Q: What does r²SCAN give for hexagonal SrLiSn [P-6m2]?
A: The average volume per atom is 28 Å³/atom.

Task: estimate the MS-PBEl result for tetragonal Cd2Au2InSn [P-4m2].
Answer: average volume per atom 23 Å³/atom

Task: estimate the SevenNet-0 (machine-learned potential) result for orthorhombic VW [Cmmm].
Answer: average volume per atom 15 Å³/atom

Q: What does HSE give for orthorhombic ordered Sr0.5Ca0.5ZrN2 [Imma]?
A: The average volume per atom is 14 Å³/atom.